Calculated properties

With DFT (LDA), we obtain for InB<sub>7</sub>P<sub>6</sub>As<sub>2</sub> (#156) (+0.8% biaxial strain in the (0001) plane) a mean density of states in a window of roughly ±0.4 eV centred on E<sub>F</sub> of 0.118 states/eV per atom.
Calculations on VPdPt (#70) with DFT-HSE06 yield a mean density of states in a window of roughly ±0.4 eV centred on E<sub>F</sub> of 0.569 states/eV per atom.
Calculations on MoIr (#62) with DFT-r2SCAN yield a mean density of states in a window of roughly ±0.4 eV centred on E<sub>F</sub> of 0.755 states/eV per atom and an energy difference ΔE with respect to the Pmma phase of 41.24 meV atom⁻¹.
Calculations on ZnTi2O4 (Fd-3m) (-2% biaxial strain in the (111) plane) with DFT-PBEsol yield a mean density of states in a window of roughly ±0.4 eV centred on E<sub>F</sub> of 0.545 states/eV per atom, an E<sub>strain</sub> of 6.326 meV atom⁻¹ and an average in-plane normal stress (+ tensile, − compressive) of -4.682 GPa.
Calculations on InAl<sub>2</sub>NP<sub>2</sub> (#156) with DFT-PBEsol yield a mean density of states in a window of roughly ±0.4 eV centred on E<sub>F</sub> of 0.089 states/eV per atom.
Calculations on Sc<sub>3</sub>Al (#123) (on the lattice of Pu3Al) with PBEsol+U yield a mean density of states in a window of roughly ±0.4 eV centred on E<sub>F</sub> of 1.447 states/eV per atom.
With SOGGA11, we obtain for Rh<sub>2</sub>Co<sub>8</sub>Ni (#12) a mean density of states in a window of roughly ±0.4 eV centred on E<sub>F</sub> of 1.410 states/eV per atom, a spin polarisation near the Fermi level of -39.92 % and a largest atomic spin magnetic moment of 1.705 μ_B.
With DFT-HSE06, we obtain for Nb2MoAl7Co (Cm) a mean density of states in a window of roughly ±0.4 eV centred on E<sub>F</sub> of 0.271 states/eV per atom.
With TASK, we obtain for FePd<sub>3</sub>Pt<sub>5</sub> (#44) (no spin) a mean density of states in a window of roughly ±0.4 eV centred on E<sub>F</sub> of 1.685 states/eV per atom.
With DFT-PBEsol, we obtain for Y<sub>2</sub>Au<sub>2</sub>ZnHg<sub>2</sub> (#2) (P-1 order with 75% unlike pairs) (remark: doubtful: a label or description may not fit the structure that was computed) a mean density of states in a window of roughly ±0.4 eV centred on E<sub>F</sub> of 0.510 states/eV per atom and an energy relative to the Cm ordering of 0.213 meV atom⁻¹.
With SG4, we obtain for Cu<sub>9</sub>In<sub>2</sub>Ge (#123) a mean density of states in a window of roughly ±0.4 eV centred on E<sub>F</sub> of 0.292 states/eV per atom.
Calculations on Ru<sub>4</sub>CoIr<sub>7</sub> (#5) (-2.4% uniaxial strain along [010]) with DFT-r2SCAN yield a mean density of states in a window of roughly ±0.4 eV centred on E<sub>F</sub> of 0.935 states/eV per atom, an E<sub>strain</sub> of 15.85 meV atom⁻¹ and an applied uniaxial stress (σ > 0 for tension) of -15.94 GPa.
Calculations on Zr3Co8In (P3m1) (spins ferromagnetic) with MS0 yield a mean density of states in a window of roughly ±0.4 eV centred on E<sub>F</sub> of 0.616 states/eV per atom, a spin polarisation near the Fermi level of 1.87 % and a largest atomic spin magnetic moment of 1.509 μ_B.
With DFT-PBEsol, we obtain for Sn<sub>8</sub>GePb<sub>7</sub> (#81) (-0.8% biaxial strain in the (110) plane) a mean density of states in a window of roughly ±0.4 eV centred on E<sub>F</sub> of 0.202 states/eV per atom and an average in-plane normal stress (+ tensile, − compressive) of -0.505 GPa.
With N12, we obtain for ScNi<sub>2</sub>Si<sub>3</sub> (#139) (+3% uniaxial strain along [100], other dimensions held) a mean density of states in a window of roughly ±0.4 eV centred on E<sub>F</sub> of 0.499 states/eV per atom, an E<sub>strain</sub> of 9.108 meV atom⁻¹ and an applied uniaxial stress (σ > 0 for tension) of 7.112 GPa.
Calculations on Hf4GaO8 (F-43m) with HSE12 yield a mean density of states in a window of roughly ±0.4 eV centred on E<sub>F</sub> of 0.193 states/eV per atom.
With N12, we obtain for CuSn<sub>2</sub>Sb<sub>3</sub> (#9) (at 1 GPa) a mean density of states in a window of roughly ±0.4 eV centred on E<sub>F</sub> of 0.155 states/eV per atom.
Calculations on Fe3Pt2Pd (P4/mmm) (spins up-up-down) with DFT (LDA) yield a mean density of states in a window of roughly ±0.4 eV centred on E<sub>F</sub> of 1.322 states/eV per atom, a spin polarisation near the Fermi level of -8.71 %, a largest atomic spin magnetic moment of 2.728 μ_B and a total energy with respect to the ferromagnetically initialised state of 147.7 meV per Fe atom.
With WC, we obtain for FePtCu (#44) (spins parallel) a mean density of states in a window of roughly ±0.4 eV centred on E<sub>F</sub> of 0.597 states/eV per atom, a spin polarisation near the Fermi level of -46.55 % and a largest atomic spin magnetic moment of 2.915 μ_B.
With DFT-r2SCAN, we obtain for NiAgSn<sub>6</sub> (#143) a mean density of states in a window of roughly ±0.4 eV centred on E<sub>F</sub> of 0.424 states/eV per atom and an energy relative to the R-3 ordering of 14.98 meV atom⁻¹.
With HSE12, we obtain for Fe<sub>2</sub>ZnAl (#139) (no spin) a mean density of states in a window of roughly ±0.4 eV centred on E<sub>F</sub> of 0.405 states/eV per atom.
Calculations on Ta<sub>3</sub>Co<sub>4</sub>Ge<sub>2</sub>Si<sub>2</sub> (#71) with DFT-PBEsol yield a mean density of states in a window of roughly ±0.4 eV centred on E<sub>F</sub> of 0.530 states/eV per atom, a Hill-averaged shear modulus G<sub>H</sub> of 120.5 GPa, a modulus of elasticity (Hill average) of 308.0 GPa, a Hill-averaged Poisson ratio of 0.278, a longitudinal sound velocity v<sub>l</sub> (polycrystalline) of 5.882 km/s and a polycrystalline transverse sound velocity of 3.264 km/s.
With vdW-DF-cx, we obtain for MnFe3N4 (Pc) a mean density of states in a window of roughly ±0.4 eV centred on E<sub>F</sub> of 0.731 states/eV per atom.
With OFR2, we obtain for SnAl2GeP4 (Amm2) (Amm2 order with 0% unlike pairs) a mean density of states in a window of roughly ±0.4 eV centred on E<sub>F</sub> of 0.170 states/eV per atom.
With SOGGA, we obtain for BaHg<sub>2</sub> (#74) a mean density of states in a window of roughly ±0.4 eV centred on E<sub>F</sub> of 0.670 states/eV per atom.
Calculations on NiTi (P-3) with HISS yield a mean density of states in a window of roughly ±0.4 eV centred on E<sub>F</sub> of 0.613 states/eV per atom.
With DFT-PBEsol, we obtain for ordered La<sub>2</sub>Zn<sub>0.5</sub>Cd<sub>0.5</sub>As<sub>4</sub> (#121) (+1% uniaxial strain along [100]) a mean density of states in a window of roughly ±0.4 eV centred on E<sub>F</sub> of 0.278 states/eV per atom, an E<sub>strain</sub> of 0.942 meV atom⁻¹ and an applied uniaxial stress (σ > 0 for tension) of 1.261 GPa.
With DFT-HSE06, we obtain for Ba7Y3C2 (Cmmm) a mean density of states in a window of roughly ±0.4 eV centred on E<sub>F</sub> of 1.083 states/eV per atom.
With DFT-PBEsol, we obtain for FeCoPd4Ni5 (Cm) (-3% biaxial strain in the (001) plane) a mean density of states in a window of roughly ±0.4 eV centred on E<sub>F</sub> of 1.122 states/eV per atom, a spin polarisation near the Fermi level of -52.94 %, a largest atomic spin magnetic moment of 2.874 μ_B, an E<sub>strain</sub> of 22.34 meV atom⁻¹ and an average in-plane normal stress (+ tensile, − compressive) of -9.922 GPa.
Calculations on CoNiPt<sub>2</sub> (#47) (Pmmm order with 50% unlike pairs) with BEEF-vdW yield a mean density of states in a window of roughly ±0.4 eV centred on E<sub>F</sub> of 1.230 states/eV per atom, a spin polarisation near the Fermi level of -44.91 % and a largest atomic spin magnetic moment of 1.903 μ_B.
Calculations on V2W2S7Te (No. 156) (same cell size and shape as Nb2W2S7Te) with r2SCAN+D3(BJ) yield a mean density of states in a window of roughly ±0.4 eV centred on E<sub>F</sub> of 0.190 states/eV per atom, a spin polarisation near the Fermi level of -24.81 % and a largest atomic spin magnetic moment of 1.105 μ_B.
Calculations on MnNi3Ga2 (P-3m1) (spins up-up-down) with OFR2 yield a mean density of states in a window of roughly ±0.4 eV centred on E<sub>F</sub> of 0.600 states/eV per atom, a spin polarisation near the Fermi level of -10.01 % and a largest atomic spin magnetic moment of 3.458 μ_B.